Computed values

crystal & system & method & remark & result \\
\hline
Br/Cu(111) at a coverage of 4.6 atoms/nm² & recoil ejection of Br from the surface, Br atom 0.01 Å below the topmost atom, with 3 Br-Cu bonds to the surface, recoil along the outward surface normal, 0.66 nm² cell, 0 K & PBEsol on r²SCAN geometries & the same calculation in r2SCAN missed its lab check on differences between elements' cohesive energies & unrelaxed removal energy of neutral Br (all atoms fixed) 3.40 eV \\
(111) face of silicon with every top atom singly terminated by hydrogen and a subsequent HF loading of 0.9 nm⁻² & recoil ejection of F from the surface, PKA: outermost F with 1 F–Si bond to the surface, direction: outward normal, cell: 1.15 nm², temperature: 0 K & r²SCAN+rVV10 on r²SCAN geometries & the same calculation in r2SCAN missed its lab check on differences between elements' cohesive energies & unrelaxed removal energy of neutral F (all atoms fixed) 5.87 eV \\
rearranged form of amorphous Si3N4 with NH2 and NH & recoil ejection of NH2 from the surface, kick along the outward normal to the group NH2 as a whole, which has 1 N-Si bond to the surface and whose N lies 0.75 Å below the highest atom, 1.16 nm² cell at 0 K & HSE06 on r²SCAN geometries & not checked against measurements; a learned potential made the glass & neutral NH$_2$ removal energy at frozen geometry 5.03 eV \\
Cl:Si$_{0.5}$Ge$_{0.5}$(100)-2×1 with one terminal Cl on each of the two atoms of every dimer & recoil ejection of SiCl from the surface, kick along the outward normal to the group SiCl as a whole, which has 1 Si-Si and 2 Si-Ge bonds to the surface and whose Si lies 2.05 Å below the highest atom, 1.22 nm² cell at 0 K & r2SCAN & not checked against measurements & neutral SiCl removal energy at frozen geometry 5.78 eV \\
initially bare monoclinic HfO2(-111), then modified (O replaced by 2 Br: 0.8 per nm²) & recoil ejection of Br from the surface, Br atom 0.20 Å below the topmost atom, with 2 Br-Hf bonds to the surface, recoil along the outward surface normal, 1.31 nm² cell, 0 K & HSE06 on r²SCAN geometries & not checked against measurements & unrelaxed removal energy of neutral Br (all atoms fixed) 5.00 eV \\
α-cristobalite SiO2(101) with 4.9 single silanols per nm² & recoil ejection of O from the surface, O atom 1.50 Å below the topmost atom, with 2 O-Si bonds to the surface, recoil along the outward surface normal, 1.63 nm² cell, 0 K & RPBE on r²SCAN geometries & not checked against measurements & unrelaxed removal energy of neutral O (all atoms fixed) 8.81 eV \\
H/W(110) at a coverage of 3.5 atoms/nm² & recoil ejection of H from the surface, outermost H atom with 3 H-W bonds to the surface, recoil along the outward surface normal, 0.85 nm² cell, 0 K & r²SCAN+rVV10 on r²SCAN geometries & the same calculation in r2SCAN missed its lab check on differences between elements' cohesive energies & unrelaxed removal energy of neutral H (all atoms fixed) 3.27 eV \\
initially bare Ru(0001), then modified (added Cl: 4.0 per nm²) & recoil ejection of Cl from the surface, kick along the outward normal to the Cl atom, which has 3 Cl-Ru bonds to the surface and is outermost, 0.76 nm² cell at 0 K & r2SCAN & this method missed its lab check on differences between elements' cohesive energies & unrelaxed removal energy of neutral Cl (all atoms fixed) 3.91 eV \\